Computed values

Compound & Case & Method & Remark & QTAIM charge of Pd at the equilibrium position [e] & Atomic volume of Pd at its relaxed site from Bader analysis [Å3] & Magnetic moment of Pd at rest (not at a saddle point) [μ_B] & Nearest-neighbor distance of Pd in the relaxed structure [Å] \\
\hline
Pd_i in amorphous Ir₄₅Ta₅₅ & largest-void insertion with ionic relaxation, mean of the per-site values & DFT (r2SCAN) & a learned potential made the glass & -0.83 & 16.8 & 0 & 2.56 \\